{"compound": "zirconium dodecaboride", "space_group": "Fm-3m", "system": "ε_biax = +1% in the (001) plane", "method": "OFR2", "theoretical band gap [eV]": 0.00, "measured": "unstrained ZrB12 (Fm-3m): band gap 0 eV (a metal, no gap)"}
{"compound": "Y2TiAu6", "space_group": "P6/mmm", "method": "r2SCAN meta-GGA", "theoretical band gap [eV]": 0.00}
{"compound": "β-zirconium monosilicide", "method": "HSE06 hybrid DFT", "theoretical band gap [eV]": 0.00, "measured": "ZrSi (B27, Pnma): band gap 0 eV (metallic, no gap)"}
{"compound": "MgCd5ZnTe7", "space_group": "R3m", "method": "HSE06 hybrid DFT", "theoretical band gap [eV]": 1.65}
{"compound": "MnFe6Co", "space_group": "P4/mmm", "system": "-0.75% uniaxial strain parallel to [001]", "method": "GGA-PBEsol", "theoretical band gap [eV]": 0.00}
{"compound": "Bi2SSe2", "space_group": "C2/m", "system": "0.5 GPa", "method": "evGW@r2SCAN", "theoretical band gap [eV]": 1.51}
{"compound": "CsSrCO3F", "space_group": "P-6m2", "system": "ε_biax = -1% in the (11-20) plane", "method": "DD-PBE0", "theoretical band gap [eV]": 8.18}
{"compound": "Ga5AlP2Sb4", "space_group": "C2", "method": "B1WC", "theoretical band gap [eV]": 1.24}
{"compound": "ordered CuVSe1.5S1.5", "space_group": "Pm", "system": "+0.75% uniaxial strain parallel to [001]", "method": "optB88-vdW", "theoretical band gap [eV]": 0.00}
{"compound": "As2S2Te", "space_group": "I4/mmm", "method": "HSE06 hybrid DFT", "theoretical band gap [eV]": 0.00}
{"compound": "AcInOTe2", "space_group": "P4/nmm", "method": "HSE06 hybrid DFT", "theoretical band gap [eV]": 1.04}
{"compound": "MgIr2Al2", "space_group": "Pmmn", "method": "r2SCAN meta-GGA", "theoretical band gap [eV]": 0.00}
{"compound": "PoCl2", "space_group": "P4/mmm", "system": "Pmmm initial structure", "method": "GGA-PBEsol", "theoretical band gap [eV]": 0.00}
{"compound": "C24H20Si", "space_group": "P-421c", "system": "ε_biax = +1% in the (110) plane", "method": "HSE06+D3", "theoretical band gap [eV]": 5.08}
{"compound": "NbRu3", "space_group": "I4/mmm", "method": "r2SCAN+rVV10", "theoretical band gap [eV]": 0.00, "measured": "NbRu3 (phase not stated): band gap 0 eV (a metal, no gap)"}
{"compound": "GeSn11", "space_group": "P31m", "method": "HSE06 hybrid DFT", "theoretical band gap [eV]": 0.00}